First-principles data

compound  case  functional  remark  (+2/+1) charge transition level above the a-InGaZnO4 VBM [eV]
carbon substituting for oxygen near the interface of amorphous SiO2 on amorphous InGaZnO4, model 2  2.0 Å into the amorphous InGaZnO4 from interface 1  DFT-r2SCAN  one site in one model; a metastable level in HSE06; the glass itself may hold the carrier; a nearby site is lower; a lower state of another sort isn't counted; includes a wider rearrangement of the stack; the same calculation in HSE06 missed its lab check  1.37